With MS0, we obtain for Mn2FeCoAl8 (space group I4/mmm, no. 139) (remark: doubtful) a heat of formation of -0.34 eV atom⁻¹.